DFT results

With r2SCAN+rVV10, we obtain for Ba3Ti2O5Br2 (I4/mmm) a theoretical band gap of 0.00 eV. Calculations on Hf2Pb2B (P-3m1) with r2SCAN yield a density ρ of 11.31 g/cm3, a cohesion energy of 5.16 eV per atom and a total DOS at the Fermi energy of 0.712 per eV per atom. Calculations on Ir₂BaGe₂ (I4/mmm) with r2SCAN+rVV10 yield a net magnetic moment μ of 0.00 μB per atom. Calculations on KGa₂Mo₂O₁₂As (P1̄) (NSP calculation) with r2SCAN+rVV10 yield a density ρ of 4.18 g/cm3 and a cohesion energy of 5.13 eV per atom. Calculations on WB₆O₁₂ (R3̄) (compare: mixture) with LDA yield a LDA equilibrium volume of 10.21 Å³/atom and an E_form calculated within the LDA of -2.575 eV per atom. With r2SCAN+rVV10, we obtain for Hf₂CI₂ (C2/m) (NSP calculation) a density ρ of 8.72 g/cm3, a cohesion energy of 5.76 eV per atom and a total DOS at the Fermi energy of 0.393 per eV per atom. Calculations on V₄In₃NiO₁₆ (P1̄) with r2SCAN+U yield a ΔH_f of -2.07 eV per atom. With r2SCAN, we obtain for Zn2AlVN4 (Pc) a compression modulus of 182 GPa. Calculations on Fe₂YCaO₆ (P2₁/m) with r2SCAN+U yield a max. atomic moment of 3.73 μB, a J_s of 0.00 T, an absolute value of the spin polarization at E_F of 0.00 % and an energy gain of the FM state over the most stable alternative spin configuration of -14 meV per magnetic atom. With r2SCAN, we obtain for the (10-11) surface of InRh12Sb10Se13 (P3) (remark: on the InSbSe4 side of (10−11), next to In and Rh) a DFT-r2SCAN energy of side-by-side H₂ dissociation products of -0.67 eV. With r2SCAN+rVV10, we obtain for NbInZn₂N₄(102) surface (I4̄2m) a surface formation energy of 1.94 J m⁻². Calculations on AlBeMg₁₄ (P4/mmm) with r2SCAN yield a ΔH_f of 0.09 eV per atom.